First-principles data

With AMSET without the carriers' screening of phonons (r2SCAN's bands fitted to HSE06's, with spin-orbit coupling), we obtain for rhombohedral potassium yttrium telluride (KYTe2) in R-3m an AMSET-calculated electron mobility μe at 900 K of 7 cm²/(V s), an AMSET-calculated power factor (PF) at 900 K, maximised over electron concentration of 13.5 μW/(cm K²), an n-type Seebeck coefficient S (10¹⁹ cm⁻³, 900 K, AMSET) of -480 μV K⁻¹, a maximum n-type thermoelectric figure of merit at 900 K for an assumed κL of 0.74, an AMSET electron mobility along the second-best axis at 900 K of 9 cm²/(V s) and a polar optical phonon scattering rate of electrons in the pure crystal at 900 K of 419.9 per ps.

With r2SCAN, from the optical spectrum, we obtain for NdPtGa3 in I-4m2 a conduction-electron plasma energy of 5.12 eV.